First-principles data

KH3P2O6 [P21/c] was studied in r²SCAN, where its energy spacing of the two uppermost valence bands equals 0.00 eV.